Calculated properties

DFT (PBEsol) predicts that Au3Ag (space group Pmm2) has a volume of 16.9 Å³/atom.